Simulation summary

| compound | symmetry | system | method | remark | maximum zone-center phonon frequency (no LO-TO splitting) [cm⁻¹] |
|---|---|---|---|---|---|
| Mn2FeSi | No. 216 | using the Mn2FeGe cell parameters | PET-OMat-S (machine-learned potential) | without LO-TO splitting | 307 |
| CaFeMnGe2 | No. 119 | - | PET-OMat-S (machine-learned potential) | without LO-TO splitting | 275 |
| MgZn2Se3 | No. 156 | - | LDA | without LO-TO splitting | 320 |
| Ca2IrCdC | No. 123 | - | PET-OMat-S (machine-learned potential) | without LO-TO splitting | 739 |